When Ti3V2CrC6 (#12) is calculated with GGA-PBEsol, the density of states within about 0.4 eV of the Fermi energy is 0.437 states/eV per atom.
We ran r²SCAN on Al-site Li in beta-AgAlO2 (sublattice concentration 1/8) and found that its cell length a is 5.421 angstrom, its b lattice parameter is 6.925 angstrom, its c lattice constant is 5.384 angstrom, its doped-site bond distance d_avg, averaged over the 4 nearest neighbours is 1.904 angstrom and its relative change in volume per atom is -0.795 %.
When Ga2AlNAs2 (#8) is calculated with GGA-PBEsol, the formation energy is -0.34 eV atom⁻¹.
When the (100) facet of NaAgF2 (#12) (t_film = 5.4 Å) is calculated with HSE06, the mean nearest-neighbour (NN) spacing is 2.086 angstrom, the z_max − z_min of the slab's atomic positions is 3.641 angstrom and the shortest interatomic distance is 2.038 angstrom.